Computed values

With HISS, we obtain for NbCrC2 (P4/mmm) a net magnetic moment of 0.65 μB/atom.
With PBEsol, we obtain for Mg2Pt4Y3Ca (C2) an elastic Debye temperature of 241.4 K.
With HSEsol, we obtain for ZrAuAl (P63/mmc) (-1.5% uniaxial strain along [11-20]) a volume of 17.9 Å³/atom.
With r²SCAN+rVV10, we obtain for NiV2Si2 (Immm) (at the lattice parameters of Nb2NiSi2) a density of states within about 0.2 eV of the Fermi level of 0.516 states/eV per atom.
Calculations on barium orthogermanate (I4/mmm) (uniaxial strain ∥ [001]: +2%) with MACE-MPA-0 (machine-learned potential) (remark: without LO-TO splitting) yield a highest zone-center phonon frequency of 485 cm-1.
Calculations on AuRb2H5 (I4mm) with LDA (remark: doubtful: it includes the strain energy of another functional's geometry) yield a formation energy of -0.28 eV/atom.
Calculations on Zn3Cd2HgTe6 (P3m1) with PBEsol yield a formation energy of -0.33 eV/atom.
Calculations on LaYMgAl (Imm2) with r²SCAN yield a lattice constant a of 5.349 Å, a lattice constant b of 5.350 Å, a lattice constant c of 7.574 Å, a density of 4.277 g/cm³, a mean distance to the nearest neighbour of 3.277 Å and a mean distance from Mg to its 8 nearest neighbours of 3.277 Å.